Computed values

Crystal, Space group, System, Method, Valence band maximum below the vacuum level [eV]
ordered Cd0.2Hg0.8S, "Cm, No. 8", "(010) surface, 8.3 Å film", r²SCAN, 5.9
Ruddlesden-Popper Sr2TiO4, I4/mmm, "(100) surface, 3.9 Å film", PBEsol, 4.3
CsC2N5, "C2/c, No. 15", "(001) surface, 6.0 Å film", LDA, 6.6
BeZn2STe2, "P63mc, No. 186", "(10-10) surface, 10.4 Å film", HSE06, 5.5
KCaClBr2, "Cmcm, No. 63", "(100) surface, 8.4 Å film", HISS+SOC, 7.2
InAlS2Se, "Cmc21, No. 36", "isolated sheet, 1 layer", HSE12, 7.6
TlAuI6, "C2/m, No. 12", "(110) surface, 12.9 Å film", vdW-DF2, 6.2
CaBi2O4, "R-3m, No. 166", "isolated sheet, 1 layer", r2SCAN+rVV10, 4.8